Computed values

elementary step cyclo[CH(SiH)CHCHCHCH]* → C5H5* + SiH* on hexagonal MoSi2(10-11) (Si termination) by harmonic transition-state theory on rev-vdW-DF2 (remark: this method missed its lab check on barriers) => base-10 logarithm of the forward reaction rate constant in s⁻¹ at 200 °C 5.2, base-10 logarithm of the forward reaction rate constant in s⁻¹ at 300 °C 6.7, base-10 logarithm of the forward reaction rate constant in s⁻¹ at 400 °C 7.8, base-10 logarithm of the per-site reverse rate constant in s⁻¹ at 300 °C and unit coverages 7.8
wurtzite ZnO with Li on 4.17% of the cation sites and Sc on 4.17% of the cation sites, stress-free, one quasi-random Zn44Li2Sc2O48 cell by r2SCAN+rVV10 => calculated density 5.527 g/cm3, effective frequency of polar phonons polarised perpendicular to c 407 cm-1, effective polar phonon frequency along c 377 cm-1
amorphous HfO2 surface with an OH density of 6.7 nm⁻², HfI4 adsorbed on a full inhibitor layer of (dimethylamino)trimethylsilane (bound by SiMe3(NMe2) + H* → SiC3H9* + C2H7N; 2.5 per nm²), 1.19 nm² cell, gas at 10 Pa by transition-state theory on r2SCAN+rVV10 (remark: not checked against measurements; one patch of a glass that a learned potential made; with estimated vibrations) => log10 θeq of the intact molecule at 250 °C, neglecting reactions -5.8
non-crystalline In-Zn oxide of metal composition In:Zn = 2:1, O atom (bonded to 4 In; 3.46 Å from the defect) at an O vacancy holding one H (charge +1; as H on metal; the missing O was bonded to 3 In; nearest metals In at 2.0 Å, In at 2.1 Å, In at 2.8 Å, In at 3.3 Å and In at 3.7 Å) by LAK on r2SCAN geometries (remark: such values missed their lab check; a learned potential made the glass) => C_Q(¹⁷O) -1.99 MHz
clean (111) surface of rhodium, Mo atom (in MoO2; bonded to 2 O, and to 3 Rh of the surface) of the adsorbed product of the step MoO2Cl* → MoO2* + Cl* (earlier: MoO2Cl2 dissociates at its bond to Cl), coverage 1.01 per nm² by r2SCAN ΔSCF on r2SCAN+rVV10 geometries (remark: its lab check passed, but had no case like this; its calibration, in a metal, may not carry over; the product may have lower forms; less sure for a transition metal in a compound) => Mo 3d5/2 core-level binding energy relative to EF (calibrated against one experimental peak) 228.92 eV
GeCl4(ads) on freestanding ML-MoS2, coverage 0.72 per nm², intact by r2SCAN+rVV10 => adsorbate charge state from Bader charge analysis (net charge, electron gain negative) 0.00 e, E_vac(after adsorption) − E_vac(before adsorption) -0.04 eV
clean RuAl(110) slab, C atom (bonded to H and 2 C, and to Ru of the surface; one of 4 alike) of intact adsorbed benzotriazole, coverage 1.00 per nm² by PBEsol ΔSCF on r2SCAN+rVV10 geometries (remark: not checked against measurements) => core-level C 1s binding-energy shift (relative to C bonded to H and 2 C in gaseous benzotriazole, 1.38 and 1.40 Å from its heavy neighbours, after adding the adsorbate-free surface's work function) -1.32 eV
Ni2GeP [Pbcm], r2SCAN structure, axes c < b < a by HSE06 + Boltzmann transport with a constant relaxation time (remark: the same calculation in r2SCAN missed its lab check on Hall coefficients for a constant mean free path) => ordinary RH (B ∥ a, B → 0, 295 K) 0.651 ×10⁻¹⁰ m³/C, ordinary RH (B ∥ b, B → 0, 295 K) 0.278 ×10⁻¹⁰ m³/C, low-field ordinary RH (295 K, H ∥ c) -0.801 ×10⁻¹⁰ m³/C, directional mean of the ordinary Hall coefficient for ωcτ ≪ 1 at 295 K (RH < 0 for electrons) 0.043 ×10⁻¹⁰ m³/C
PtTe [No. 166], r2SCAN structure by LAK + Boltzmann transport with a constant mean free path (remark: the same calculation in r2SCAN missed its lab check; without dispersion, so weakly bound layers or chains may lie too far apart) => apparent carrier concentration from the magnitude of the mean Hall coefficient at 295 K 3.46 ×10²² cm⁻³, Hall mobility μH at 295 K per nanometer of mean free path 1.45 cm² V⁻¹ s⁻¹
CF4 adsorption on TiN(111) carrying a complete O overlayer in the positions of the next N plane, coverage 1.08 per nm², intact by r2SCAN+rVV10 (remark: an idealized termination) => adsorbate charge state from Bader charge analysis (net charge, electron gain negative) -0.01 e, change in work function on adsorption (ΔΦ) -0.02 eV
gaseous Ir(acac)3, name: tris(acetylacetonato)iridium by PBE0-D3(BJ)//ωB97X-D3(BJ) (remark: not checked against measurements; the ion is at best metastable) => EA_ad -0.01 eV, anion vertical electron detachment energy (VEDE) 0.32 eV
a-InGaZnO4 cooled at a rate of 3 × 10¹² K/s, In atom (bonded to 5 O; 3.90 Å from the defect) at an O vacancy holding one H (charge -1; as H on metal; the missing O was bonded to 2 In, 1 Ga and 1 Zn; nearest metals In at 1.3 Å, In at 2.1 Å, Ga at 2.3 Å, Zn at 2.7 Å and Ga at 3.4 Å) by HSE06 on r2SCAN geometries (remark: such values missed their lab check, which had only other elements; a learned potential made the glass; metals trap two of the electrons, and in HSE06 such forms are almost never as stable as charge +1) => C_Q (e²qQ/h) of ¹¹⁵In -257 MHz
reaction W((CH3)3CN)2(N(CH3)2)2* → W((CH3)3CN)2(CH3NCH2)(N(CH3)2)* + H* on W(110) by rev-vdW-DF2 (remark: this method missed its lab check) => intrinsic activation energy of the surface step, from the adsorbed reactant 0.54 eV, ETS relative to the gas-phase reactant -4.04 eV
sinoite (disilicon dinitride oxide), F_O–P_Si pair, charge -2, atom: P with 2 N at 1.78 to 1.81 Å and 1 Si at 2.25 Å, part of the defect by r2SCAN ΔSCF (remark: such values missed their lab check, which had only other elements) => P 2p BE shift referenced to the phosphorus-on-silicon defect with charge +1 -7.36 eV, initial-state contribution to the P 2p core-level shift relative to substitutional P on the Si site in charge state +1 -6.96 eV, final-state relaxation contribution to the P 2p BE shift (reference: P on the Si sublattice at charge +1) -0.40 eV
La-doped layered hexagonal Al0.67Sc0.33N (16.7% of cation sites, layers held flat), clamped to the wurtzite phase's (0001) plane at -1% biaxial strain, one quasi-random Al24Sc16La8N48 cell by HSE06 on r2SCAN+rVV10 geometries (remark: not checked against measurements) => highest occupied eigenvalue with the wurtzite film's set to zero (anion alignment) 0.42 eV, lowest unoccupied eigenvalue with the wurtzite film's set to zero (anion alignment) -0.54 eV
CaSn3 [No. 221], r2SCAN structure by PBEsol + Boltzmann transport with a constant mean free path (remark: the same calculation in r2SCAN missed its lab check; the lattice has imaginary phonons at 295 K in one or more functionals) => weak-field ordinary Hall coefficient at 295 K 2.87 ×10⁻¹⁰ m³/C